Simulation summary

Q: What does r2SCAN with HSE06 band edges give for the Gd5Si3/Si(001) metal-semiconductor junction, with segregated Al (remark: this method failed its lab check; 4f levels left out)?
A: The ΦBn is 0.19 eV and the ΦBp is 0.93 eV.

Task: estimate the r2SCAN with HSE06 band edges result for NbAu2 on GaN(000-1) (remark: this method failed its lab check).
Answer: ΦBn 1.33 eV and ΦBp 1.82 eV

Q: What does r2SCAN with HSE06 band edges give for the PdGa/SiGe(110) metal-semiconductor junction (remark: this method failed its lab check)?
A: The ΦBn is 0.80 eV and the ΦBp is 0.23 eV.

Q: What does r2SCAN+rVV10 with HSE06 band edges give for I41/amd YSi2(101) on Pnma BaCu2Se2(001) (remark: this method failed a lab check: a barrier's change between two metals on one substrate)?
A: The ΦBn is 1.06 eV and the ΦBp is 0.63 eV.

Q: What does r2SCAN+rVV10 with HSE06 band edges give for the Rh(110)–single-layer SnO interface (remark: this method failed a lab check: a barrier's change between two contacts, against spectra)?
A: The ΦBn is 2.327 eV and the ΦBp is 1.662 eV.

Q: What does r2SCAN with HSE06 band edges give for the TiIr3/c-BN(110) metal-semiconductor junction (remark: this method failed its lab check)?
A: The ΦBn is 3.22 eV and the ΦBp is 2.56 eV.

Task: estimate the r2SCAN with HSE06 band edges result for the AuCu/SiGe(110) metal-semiconductor junction (remark: this method failed its lab check).
Answer: ΦBn 0.74 eV and ΦBp 0.29 eV

Q: What does r2SCAN+rVV10 with HSE06 band edges give for LaMg(111) (Pm-3m)/HfO2(111) (Fm-3m) (remark: this method failed a lab check: a barrier's change between two metals on one substrate)?
A: The ΦBn is 1.08 eV and the ΦBp is 4.35 eV.

Task: estimate the r2SCAN with HSE06 band edges result for the CaSi/6H-SiC(000-1) metal-semiconductor junction (remark: this method failed its lab check).
Answer: ΦBn 2.12 eV and ΦBp 0.79 eV

Q: What does r2SCAN with hybrid band edges give for the interface between amorphous B0.7Hf0.3ON0.43 and single-layer MoS2 (remark: a learned potential made the glass; this method failed its lab check)?
A: The conduction band offset (barrier for electrons) is 2.677 eV and the valence band offset (barrier for holes) is 1.661 eV.

Q: What does r2SCAN give for interstitial F at the C54-TiSi2(010)/Si(001) interface (1.35×10¹⁴ per cm²) (remark: another sort of site lies lower; an idealized interface; this method failed its lab check)?
A: The Schottky barrier height for electrons is 0.19 eV and the SBH for holes is 0.59 eV.

Q: What does r2SCAN with HSE06 band edges give for the ScSn2/3C-SiC(110) metal-semiconductor junction (remark: this method failed its lab check)?
A: The ΦBn is 0.64 eV and the ΦBp is 1.58 eV.

Task: estimate the r2SCAN with HSE06 band edges result for the Pd2Si/O-terminated diamond(111) metal-semiconductor junction (remark: this method failed its lab check).
Answer: ΦBn 3.73 eV and ΦBp 1.56 eV

Q: What does r2SCAN+rVV10 with HSE06 band edges give for P6/mmm ZrB2(0001) on Fm-3m CeO2(111) (remark: this method failed a lab check: a barrier's change between two metals on one substrate)?
A: The ΦBn is 0.71 eV and the ΦBp is 2.77 eV.

Task: estimate the r2SCAN with HSE06 band edges result for the TaNi2Ga/GaAs(001) metal-semiconductor junction (remark: this method failed its lab check).
Answer: ΦBn 0.75 eV and ΦBp 0.47 eV

Task: estimate the r2SCAN with hybrid band edges result for the interface between amorphous Hf0.9Ti0.1O2 and SiGe (remark: a learned potential made the glass; this method failed its lab check).
Answer: conduction band offset (barrier for electrons) 1.867 eV and valence band offset (barrier for holes) 3.077 eV